We ran r2SCAN shifted to the HSE06 gap on IrLi$_3$H$_4$ in Cmcm, no. 63 and found that its long-wavelength refractive index is 3.70 and its refractive index at 589 nm is 1.65.